CaPdNiP2, film with its surfaces parallel to the (100) planes, about 8 Å thick, with Sr for the outermost Ca by HSE06 -> calculated band gap 0.00 eV
Ru3GeSi2 [P4/mmm, #123], (110) surface, 4.2 Å film by HSE06 -> calculated band gap 0.00 eV